Co₃NiCu(010) (No. 44), t_film = 7.1 Å; PBE; magnetic moment: 1.17 μB/atom
copper chromium disulfide(112̄0) (No. 160), t_film = 6.9 Å; LDA; magnetic moment: 0.75 μB/atom
ZnCd₂Mn₃Te₆ (No. 149); r²SCAN (remark: not the ground state); magnetic moment: 1.24 μB/atom
Ba3CdFe2O6 (C2/m); r²SCAN; magnetic moment: 0.63 μB/atom